DFT results

| Compound | Case | Theory | Remark | QCC C_Q for Zn-67 [MHz] |
|---|---|---|---|---|
| underdense amorphous InGaZnO<sub>4</sub> of density 5.53 g/cm³ | Zn atom (bonded to 4 O; 3.35 Å from the defect) at an O vacancy (charge 0; the missing O was bonded to 3 In and 1 Ga; nearest metals In at 2.2 Å, Ga at 2.2 Å, In at 2.4 Å, In at 2.8 Å and In at 3.0 Å) | LAK on r2SCAN geometries | such values missed their lab check; a learned potential made the glass | 22.6 |